Calculated properties

With PBEsol on HSE06 geometries, we obtain for In_Ga-Li_Ga in hexagonal GaN (charge -1, spin 1/2, about Cs symmetry, nucleus: Ga with 4 N at 1.88 to 1.97 Å, 3.85 Å from the atom with the most spin, mean of 2 alike) (remark: the isotropic part lacks core polarization) an isotropic hyperfine parameter a(⁶⁹Ga) of -16.6 MHz and a dipolar hyperfine coupling T(⁶⁹Ga) (A∥ = A_iso + 2T) of 0.44 MHz.